According to r2SCAN+rVV10, a 3-atom Mo cluster on bare α-MoO3(010) (lowest flat-lying form) has a shortest Mo-Mo distance within the cluster of 2.40 Å, a shortest distance to a surface O atom of 1.93 Å, a net Bader charge on the cluster of 3.43 e, a net Hirshfeld spin moment on the cluster of 0.0 μB and an adhesion energy against the free cluster frozen in this shape (positive if bound) of 11.24 eV.
According to r2SCAN+rVV10, Mo3 cluster on Ag(111) (energetically best arrangement flat on the substrate) has a shortest Mo-Mo distance within the cluster of 2.25 Å, a shortest distance to a surface Ag atom of 2.78 Å, a net Bader charge on the cluster of 0.86 e, a net Hirshfeld spin moment on the cluster of 0.0 μB and an adhesion energy against the free cluster frozen in this shape (positive if bound) of 5.85 eV.
At the r2SCAN+rVV10 level, an adsorbed molybdenum cluster of 2 atoms on clean α-Al2O3(0001) (energetically best arrangement flat on the substrate) (remark: the flat form isn't level) shows a shortest Mo-Mo distance within the cluster of 2.06 Å, a shortest distance to a surface O atom of 2.18 Å, a net Bader charge on the cluster of 0.25 e, a net Hirshfeld spin moment on the cluster of 0.4 μB and an adhesion energy against the free cluster frozen in this shape (positive if bound) of 2.62 eV.
According to r2SCAN+rVV10, a 3-atom Mo cluster on monolayer MoTe2 (lowest heaped or upright form) has a shortest Mo-Mo distance within the cluster of 2.07 Å, a shortest distance to a surface Te atom of 2.66 Å, a net Bader charge on the cluster of 0.49 e, a net Hirshfeld spin moment on the cluster of 1.1 μB and an adhesion energy against the free cluster frozen in this shape (positive if bound) of 2.87 eV.
According to r2SCAN+rVV10, 3-atom Mo cluster on α-cristobalite SiO2(101) with 4.9 F per 100 Å² (most favorable stacked or standing-up configuration) has a shortest Mo-Mo distance within the cluster of 2.12 Å, a shortest distance to a surface F atom of 2.67 Å, a net Bader charge on the cluster of 0.18 e, a net Hirshfeld spin moment on the cluster of 2.0 μB and an adhesion energy against the free cluster frozen in this shape (positive if bound) of 0.57 eV.
At the r2SCAN+rVV10 level, a 2-atom Mo cluster on bare C54-TiSi2(001) (energetically best arrangement flat on the substrate) (remark: the thin slab distorts; the surface is metastable, as it has a lower form) shows a shortest Mo-Mo distance within the cluster of 2.40 Å, a shortest distance to a surface Si atom of 2.37 Å, a net Bader charge on the cluster of -0.64 e, a net Hirshfeld spin moment on the cluster of 1.8 μB and an adhesion energy against the free cluster frozen in this shape (positive if bound) of 6.58 eV.
According to r2SCAN+rVV10, Mo ad-cluster of 3 atoms on Si(110) with full H termination, one H to each top Si atom (putative global minimum, including any reaction with the surface) (remark: it reacts with the surface, and a lower structure may well be missing) has a shortest Mo-Mo distance within the cluster of 2.27 Å, a shortest distance to a surface H atom of 1.71 Å, a net Hirshfeld spin moment on the cluster of 0.0 μB and an adhesion energy against the free cluster frozen in this shape (positive if bound) of 7.19 eV.
At the r2SCAN+rVV10 level, a 6-atom Mo cluster on bare monoclinic HfO2(-111) (lowest heaped or upright form) shows a shortest Mo-Mo distance within the cluster of 2.23 Å, a shortest distance to a surface O atom of 2.13 Å, a net Bader charge on the cluster of 0.71 e, a net Hirshfeld spin moment on the cluster of 0.0 μB and an adhesion energy against the free cluster frozen in this shape (positive if bound) of 7.40 eV.
At the r2SCAN+rVV10 level, a 2-atom Mo cluster on β-Si3N4(0001) with 6.0 Si-H and 6.0 NH per nm² (lowest form found, including any reaction with the surface) (remark: it reacts with the surface, and a lower structure may well be missing) shows a shortest Mo-Mo distance within the cluster of 2.12 Å, a shortest distance to a surface H atom of 1.76 Å, a net Bader charge on the cluster of 1.35 e, a net Hirshfeld spin moment on the cluster of 0.0 μB and an adhesion energy against the free cluster frozen in this shape (positive if bound) of 2.82 eV.
According to GGA-PBEsol, a 4-atom Mo cluster on θ-TaN(0001) with a full layer of NH in the sites of the next N (energetically best arrangement flat on the substrate) (remark: an idealized termination) has a shortest Mo-Mo distance within the cluster of 2.14 Å, a shortest distance to a surface H atom of 2.09 Å, a net Bader charge on the cluster of 1.59 e, a net Hirshfeld spin moment on the cluster of 0.5 μB and an adhesion energy against the free cluster frozen in this shape (positive if bound) of 3.68 eV.
According to r2SCAN+rVV10, Mo_6 cluster adsorbed on a freestanding MoS2 monolayer with a top-side S vacancy concentration of 1/16 (most favorable stacked or standing-up configuration) (remark: the program warned about an electronic state) has a shortest Mo-Mo distance within the cluster of 2.19 Å, a shortest distance to a surface S atom of 2.42 Å, a net Bader charge on the cluster of 1.85 e, a net Hirshfeld spin moment on the cluster of 1.2 μB and an adhesion energy against the free cluster frozen in this shape (positive if bound) of 9.02 eV.
According to r2SCAN+rVV10, Mo5 cluster on W(110) (energetically best arrangement flat on the substrate) has a shortest Mo-Mo distance within the cluster of 2.49 Å, a shortest distance to a surface W atom of 2.45 Å, a net Bader charge on the cluster of -0.35 e, a net Hirshfeld spin moment on the cluster of 0.0 μB and an adhesion energy against the free cluster frozen in this shape (positive if bound) of 20.09 eV.
According to r2SCAN+rVV10, a 4-atom Mo cluster on Mo(110) (lowest flat-lying form) has a shortest Mo-Mo distance within the cluster of 2.55 Å, a shortest distance to a surface Mo atom of 2.52 Å, a net Bader charge on the cluster of -0.29 e, a net Hirshfeld spin moment on the cluster of 0.0 μB and an adhesion energy against the free cluster frozen in this shape (positive if bound) of 14.57 eV.
At the r2SCAN+rVV10 level, a supported Mo_2 cluster on Ru(0001) with a quarter-monolayer (2×2) adlayer of hcp-site O (energetically best arrangement flat on the substrate) (remark: the slab's magnetism may be an artefact) shows a shortest Mo-Mo distance within the cluster of 2.18 Å, a shortest distance to a surface O atom of 2.02 Å, a net Bader charge on the cluster of 1.20 e, a net Hirshfeld spin moment on the cluster of 0.0 μB and an adhesion energy against the free cluster frozen in this shape (positive if bound) of 5.93 eV.
According to r2SCAN+rVV10, Mo2 adsorbed on single-layer 1T-PtSe2 (energetically best arrangement flat on the substrate) has a shortest Mo-Mo distance within the cluster of 2.07 Å, a shortest distance to a surface Se atom of 2.58 Å, a net Bader charge on the cluster of 0.79 e, a net Hirshfeld spin moment on the cluster of 0.7 μB and an adhesion energy against the free cluster frozen in this shape (positive if bound) of 2.16 eV.
At the r2SCAN+rVV10 level, Mo5 cluster on Ir(111) (most favorable stacked or standing-up configuration) shows a shortest Mo-Mo distance within the cluster of 2.32 Å, a shortest distance to a surface Ir atom of 2.48 Å, a net Bader charge on the cluster of 2.24 e, a net Hirshfeld spin moment on the cluster of 0.0 μB and an adhesion energy against the free cluster frozen in this shape (positive if bound) of 15.35 eV.
According to GGA-PBEsol, a supported Mo_4 cluster on bare TiN(111), Ti-terminated (most favorable stacked or standing-up configuration) (remark: includes a change of the slab's own moment; the slab's magnetism may be an artefact) has a shortest Mo-Mo distance within the cluster of 2.28 Å, a shortest distance to a surface Ti atom of 2.63 Å, a net Bader charge on the cluster of -1.63 e, a net Hirshfeld spin moment on the cluster of 0.0 μB and an adhesion energy against the free cluster frozen in this shape (positive if bound) of 13.33 eV.